Computed values

α-cristobalite SiO2(101) with a single-silanol density of 4.9 nm⁻², gain peak (mostly the antisymmetric N-C stretch of CH3 bonded to N) in the infrared difference spectrum (after less before, reacting groups only, field normal to the surface, 20 cm-1 line width) of the step Mg-O-H* + Hf(NMe2)4 → Mg-O-Hf(NMe2)3* + HNMe2 (earlier: MgCp2 binds at O-H and loses Cp as CpH, then H2O replaces the grafted group's Cp with OH, releasing CpH), slab model with a cell area of 1.6 nm² by r2SCAN+rVV10 (remark: not checked against measurements; other bonds also changed, which the equation doesn't show; the product may have lower forms) -> IR intensity increase ΔI per cell, as one line of the same peak height 62 km/mol
otherwise H-covered Si(110), gain peak (mostly the antisymmetric C-H stretch of CH3 bonded to Ga) in the infrared difference spectrum (after less before, reacting groups only, field normal to the surface, 20 cm-1 line width) of the step Ga(CH3)3(g) → Ga(CH3)2* + CH3* (at two bonded surface atoms (bare Si and bare Si)), 1.3 nm² cell by r2SCAN+rVV10 (remark: not checked against measurements; the product may have lower forms) -> IR intensity increase ΔI per cell, as one line of the same peak height 7.9 km/mol
hydroxylated α-Al2O3(0001), with 15.3 bridging OH per nm², gain peak (mostly the antisymmetric C-H stretch of CH3 bonded to Al) in the infrared difference spectrum (after less before, reacting groups only, field normal to the surface, 20 cm-1 line width) of the step O-SiMe3* + AlMe3 → O-AlMe2* + SiMe4 (earlier: SiMe3(NMe2) binds at O-H and loses NMe2 as HNMe2), 1.4 nm² cell by r2SCAN+rVV10 (remark: not checked against measurements; the product may have lower forms) -> IR intensity increase ΔI per cell, as one line of the same peak height 26 km/mol
clean monoclinic HfO2(-111) surface, gain peak (mostly the rock of CH3 bonded to N; the higher in wavenumber of 2 such) in the infrared difference spectrum (after less before, reacting groups only, field normal to the surface, 20 cm-1 line width) of the step SiMe3(NMe2) → SiMe3* + NMe2*, slab model with a cell area of 1.3 nm² by r2SCAN+rVV10 (remark: not checked against measurements; the product may have lower forms) -> IR intensity increase ΔI per cell, as one line of the same peak height 5.8 km/mol